First-principles data

* clean α-quartz SiO<sub>2</sub>(0001), its surface capped by siloxane (Si-O-Si) bridges, band of the symmetric N-C stretch of CH3 bonded to N (mixed with the rock of CH3 bonded to N; Si-N stretch of N bonded to two C and Si; one mode per cell) at the reacting site after the step SiMe3(NMe2) → SiMe3* + NMe2*, 1.4 nm² supercell: r2SCAN+rVV10 (remark: such values missed their lab check in r2SCAN+rVV10; the product may have lower forms) harmonic wavenumber 1020 cm-1, harmonic wavenumber with D in place of H 853 cm-1